DFT results

When CsRbFe4O8 (space group #146) is calculated with r²SCAN, the atomic volume is 15.9 Å³/atom.
When LiMn3O2F3 (space group C2) is calculated with r²SCAN+U, the atomic volume is 12.0 Å³/atom.
When Rb2NaHoF6 (space group I4/m) is calculated with HSE06, the atomic volume is 17.6 Å³/atom.
We ran r²SCAN+rVV10 on LiAuF6 (space group #148) and found that its atomic volume is 11.6 Å³/atom.
When NaNi3O5 (space group P21/m) is calculated with r²SCAN+U, the atomic volume is 9.5 Å³/atom.
We ran r²SCAN+rVV10 on TiMnSb2 (space group #164) and found that its atomic volume is 21.5 Å³/atom.
We ran r²SCAN+rVV10 on Mg7Fe4O8(OH)10 (space group #8) and found that its atomic volume is 8.7 Å³/atom.
We ran r²SCAN+rVV10 on InAlSb2 (space group #115) and found that its atomic volume is 31.8 Å³/atom.
When Cu4SiAs2P6 (space group #15) is calculated with HSE06, the atomic volume is 17.2 Å³/atom.
When SnTe2S6 (space group #148) is calculated with r²SCAN+rVV10, the atomic volume is 26.4 Å³/atom.
We ran GGA-PBE on Ca8Ge (space group #225) and found that its atomic volume is 40.9 Å³/atom.
When SrPdF6 (space group #166) is calculated with r²SCAN+rVV10, the atomic volume is 12.8 Å³/atom.